DFT results

## m-Hf0.5Zr0.5O2 (-111) slab in vacuum (P21/c, 5 cation layers), Hf and Zr ordered in alternating planes, 4 × (O → NH) per face per 44 Å² surface cell
r²SCAN+rVV10 results
remark: not checked against measurements
diagonal component of the surface stress tensor along the 6.73 Å cell edge (tension positive): 1.79 N/m
surface stress component perpendicular to the 6.73 Å axis (positive in tension): 2.09 N/m
magnitude of the shear component of the surface stress along the 6.73 Å axis: 0.40 N/m